| formula | symmetry | case | functional | remark | result |
|---|---|---|---|---|---|
| Ni2AgSn | No. 40 | at 8 GPa | GGA-PBEsol | - | volume 13.6 Å³/atom |
| Sc2Ru4GaTl | No. 123 | - | WC | doubtful: it includes the strain energy of another functional's geometry | energy of formation -0.22 eV/atom |
| LiAuH2 | No. 166 | - | HSE06 | - | energy of formation -0.25 eV/atom |
| Sc4GaC2Pb | No. 187 | - | r²SCAN | - | energy of formation -0.74 eV/atom |
| CrRu2MoN4 | P3m1 | - | GGA-PBEsol | - | volume 9.3 Å³/atom |
| Co2NiSi2 | P3m1 | - | GGA-PBEsol | - | calculated band gap 0.00 eV |
| Tl2CdPbS4 | No. 121 | - | HSE06 | doubtful: it includes the strain energy of another functional's geometry | energy of formation -0.33 eV/atom |
| NaSrSb | No. 194 | - | HSE06 | - | lattice constant a 5.652 Å; lattice constant c 6.907 Å; density 4.038 g/cm³; mean distance to the nearest neighbour 3.327 Å; shortest distance from Sb to its first shell of neighbours 3.263 Å; longest distance from Sb to its first shell of neighbours 3.692 Å |
| Mn5CoSi6 | Immm | - | GGA-PBEsol | not the ground state | density 5.302 g/cm³; mean distance to the nearest neighbour 2.385 Å; lattice constant a 4.877 Å; lattice constant b 7.710 Å; lattice constant c 8.365 Å; mean distance from the Si site to its 6 nearest neighbours 2.397 Å |
| C8H7NO2 | No. 4 | at 1 GPa | CAM-B3LYP | - | calculated smallest direct gap 6.435 eV |
| Mo4Ni | Fmmm | - | LDA | - | calculated band gap 0.00 eV |
| Li4HfS4 | No. 121 | - | r²SCAN | - | bulk modulus 26 GPa |
| Cs2Sc2Bi2S | No. 139 | - | r²SCAN | - | density of states within about 0.2 eV of the Fermi level 0.256 states/eV per atom |
| LaMoN3 | No. 11 | +2% biaxial strain in the (001) plane | GAM | doubtful | hole mass (harmonic mean over directions) 1.754 m_e |
| MnPt2Al | No. 65 | +2% biaxial strain in the (010) plane | PBEsol+DMFT | not the ground state | largest lasting moment of a d shell in the paramagnet 3.776 μB; largest instantaneous moment of a d shell 3.892 μB |
| C2ClNO | No. 2 | - | HSE06+D3 | - | mean electron mass 4.32 m_e |
| Cd2GeO4 | No. 122 | - | r2SCANh | - | calculated smallest direct gap 2.428 eV |
| InGa6P4As3 | R3m | - | PET-OMat-S (machine-learned potential) | - | bulk modulus 64 GPa |
| Cd3Hg2Se2Te3 | No. 8 | +1.6% biaxial strain in the (001) plane, other dimensions held | r²SCAN | - | calculated band gap 0.00 eV |
| Sc5BiTe4 | No. 71 | - | HSE06 | - | volume 25.4 Å³/atom |
| BeCuGaSe3 | No. 9 | -0.5% biaxial strain in the (001) plane | HSE06 | - | calculated smallest direct gap 2.209 eV; energy relative to the unstrained cell 0.555 meV/atom; mean in-plane stress, positive in tension -0.767 GPa |
| CaGaPb | No. 194 | - | OFR2 | - | volume 25.9 Å³/atom |
| Ba3CaRu2S9 | No. 164 | - | SCAN | doubtful: it includes the strain energy of another functional's geometry | energy of formation -1.24 eV/atom |
| AlB3N4 | Cm | - | GFN1-xTB (tight binding) | doubtful: it relaxed to a cell whose proportions differ from the given one's by over 8% | bulk modulus 132 GPa |